Calculated properties

## InGaZnO<sub>4</sub> quenched into the amorphous state at 270 K ps⁻¹, O atom (bonded to 2 In and 1 Zn; 3.43 Å from the defect) at interstitial H (charge -1; as a hydroxyl; nearest metals In at 2.6 Å, In at 2.7 Å, Ga at 2.8 Å, In at 2.8 Å and In at 3.0 Å)
r²SCAN results
remark: not checked against measurements; a learned potential made the glass; metals trap two of the electrons, and in HSE06 such forms are almost never as stable as charge +1; includes a lasting rearrangement of the glass; without the cell's charged background, about 0.2 eV higher per unit of positive charge; with the core hole its sign may differ
initial-state O 1s binding-energy shift (relative to its element's mean in the defect-free film): -0.64 eV
initial-state O 1s binding-energy shift (relative to the same atom without the defect): 0.15 eV

## gas-phase dissociation MgEtCl → MgEt + Cl
PBE0-D3(BJ)//ωB97X-D3(BJ) results
remark: not checked against measurements
bond dissociation energy at 0 K: 4.72 eV